With r²SCAN+D3(BJ)-ATM, we obtain for a neutral vacant S site (site 1 of 5) in a sheet of Ta2Mo3S10 (30-atom cell) a vacuum work function of 5.78 eV.
With GGA-PBEsol, we obtain for the (010) VPd11 surface (space group Cmmm) (17.4 Å film) a vacuum work function of 5.09 eV.